* wurtzite AlP (P63mc), (11-20) surface, 7.7 Å film: DFT-PBEsol specific surface energy 0.89 J m⁻²
* hcp Y (P63/mmc), (11-20) surface, 5.4 Å film: DFT-PBE (remark: doubtful: it includes the strain energy of another functional's geometry) specific surface energy 1.01 J m⁻²